DFT results

* monoclinic HfO2 (P21/c), Ir on Hf's site, charge +2, spin 3/2, about C1 symmetry, nucleus: O with 1 Ir at 1.86 Å and 2 Hf at 2.17 to 2.23 Å, 1.86 Å from the atom with the most spin: r²SCAN on HSE06 geometries (remark: the ground state is unsure; in a test radical the isotropic part was over 25% off the all-electron value) ¹⁷O A_iso -13.1 MHz, A_dip(¹⁷O) (A∥ = A_iso + 2A_dip) 8.16 MHz
* monoclinic zirconia, Nb_Zr–C_O, charge 0, spin 1/2, on the O site with 4 Zr at a mean 2.21 Å, about C1 symmetry, nucleus: O with 3 Zr at 2.14 to 2.27 Å and 1 Nb at 2.33 Å, 2.63 Å from the atom with the most spin: DD-PBE0 on HSE06 geometries (remark: this charge is never the stable one) ¹⁷O A_iso -15.4 MHz, A_dip(¹⁷O) (A∥ = A_iso + 2A_dip) -4.77 MHz, ¹⁷O quadrupole coupling constant -1.54 MHz, spin density integrated over the atom's Voronoi cell 0.030 electrons